DFT results

ensemble Monte Carlo (on r²SCAN's valleys corrected by HSE06, with an input set by hand) gives monoclinic Ag2CdSiTe2Se2 (C2, monoclinic) (bands: hse06, direction: fastest, kelvin: 300, field: 20, length: 50, alpha: 5, height: 0.17) (remark: with an input chosen by hand) a Monte Carlo electron mobility along the field of 840 cm²/(V s).

r²SCAN predicts that rhombohedral Zn3Ga2O6 (R3m, rhombohedral) has a lattice contribution to the thermal conductivity along a at 300 K (Boltzmann transport, r2SCAN functional) of 10.95 W/m-K, a lattice thermal cond. κ_latt ∥ b (T = 300 K, r2SCAN, Boltzmann eq.) of 10.95 W/m-K, a lattice thermal conductivity along [001] at 300 K obtained by solving the BTE with r2SCAN force constants of 9.34 W/m-K, a phonon mean-free-path at a normalised accumulated thermal conductivity of 0.5 at 300 K (Peierls–Boltzmann equation, r²SCAN) of 26.7 nm, a r2SCAN-BTE orientationally averaged lattice thermal conductivity at 300 K in the isotopically pure limit of 10.67 W/m-K and a τ_4ph⁻¹/τ_tot⁻¹ for heat-carrying modes (r2SCAN-BTE, T = 300 K) of 8.1 %.

r²SCAN gives tetragonal ScRh2Sn2 (P4/nmm, tetragonal) a calculated density of 8.12 g cm⁻³, a decomposition energy (negative if stable) of 268 meV/atom, a cohesive energy Ec of 4.81 eV per atom and a DOS at EF of 0.62 per eV per atom.

r²SCAN predicts that the (210) surface of Ta4BeAl (P4/mcc) has a γ_surf of 3.0 J/m².

rev-vdW-DF2 predicts that orthorhombic TiSBr (Pmmn, orthorhombic) has a computed VBM–CBM gap of 0.0 eV.

DD-r²SCANH predicts that scheelite-type sodium neodymium tungstate (I-4, tetragonal) (remark: 4f levels left out) has a DD-r²SCANH Eg(min. direct) − Eg(fundamental) of 0.07 eV.

r²SCAN+rVV10, with independent particles predicts that tetragonal AcIr2In2 (P4/nmm, tetragonal) has an optical constant k of the film at 193 nm of 1.69 and a film refractive index at 193 nm of 1.88.

r²SCAN+rVV10 gives the monoclinic Lu3Se2S2 (31-1) surface (C2/m, monoclinic) a workfunction of 3.1 eV.